Computed values

| crystal | functional | remark | rate per path of exchange with a surface atom (25 °C) [s⁻¹] | rate per path of exchange with a surface atom (100 °C) [s⁻¹] | rate per path of exchange with a surface atom (250 °C) [s⁻¹] | rate per path of exchange with a surface atom (400 °C) [s⁻¹] |
|---|---|---|---|---|---|---|
| one Ir adatom on strained Cu(110) (ε_xx = ε_yy = +3%) | transition-state theory on r2SCAN+rVV10 | not checked against measurements; the adatom is metastable, as it's lower once it enters or rearranges the surface; the prefactor is assumed, and may be tenfold off | 3.9e+06 | 5.5e+07 | 1.1e+09 | 5.9e+09 |
| a single Ni adatom on W(100) | transition-state theory on PBEsol with r2SCAN+rVV10's prefactor | the same calculation in r2SCAN+rVV10 missed its lab check on barriers; the prefactor is assumed, and may be tenfold off | 2.2e-13 | 2.6e-08 | 0.016 | 26 |
| a single Cu adatom on one layer of pseudomorphic Cu on Mo(110) | transition-state theory on RPBE with r2SCAN+rVV10's prefactor | not checked against measurements; it's partly embedded in the top layer; the added element's arrangement is assumed; the prefactor is assumed, and may be tenfold off | 8.6e+07 | 7.7e+08 | 9.3e+09 | 3.7e+10 |
| single adatom of Mo on Ta(110) with one quarter of its top-layer sites taken by Pb | transition-state theory on r2SCAN+rVV10 | not checked against measurements; the adatom is metastable, as it's lower once it enters or rearranges the surface; the added element's arrangement is assumed; the prefactor is assumed, and may be tenfold off | 18 | 3300 | 1.3e+06 | 3.5e+07 |